We ran PBEsol on HSE06 geometries on Sn on Hf's site next to Sr on Hf's site in monoclinic HfO2 in P21/c (charge -1, spin 1/2, about C1 symmetry) (remark: this charge is never the stable one) and found that its total spin population on the Hf atoms is -0.01 electrons, its total spin population on the O atoms is 1.00 electrons, its total spin population on the Sn atoms is 0.00 electrons and its total spin population on the Sr atoms is 0.01 electrons.